## orthorhombic Cs1 Li1 Mg2 Te3 (P222₁)
r2SCAN+rVV10 results
formation energy: -1.1 eV per atom

## tetragonal As4 Be1 Cd1 Si2 (I-4)
r2SCAN+rVV10 results
formation energy: -0.2 eV per atom

## Mn3N (Cmmm)
DFT (r2SCAN) results
density: 6.08 g/cm³
energy above competing phases: 7 meV/atom
cohesive energy: 3.99 eV/atom
states at Fermi level: 0.41 per eV per atom

## LiSbS2 (R-3), (0001) surface
r2SCAN+D4 results
surface energy: 0.3 J/m²